Compound  Symmetry  Case  Theory  Result
Sr2PtCuAs2  P-6m2, no. 187  -  PET-MAD-S 1.6 (machine-learned potential)  formation energy -1.05 eV/atom
Ti4ZrN4  I4/m, no. 87  -3% (001) biaxial strain  GGA-PBEsol  volume 10.4 Å³/atom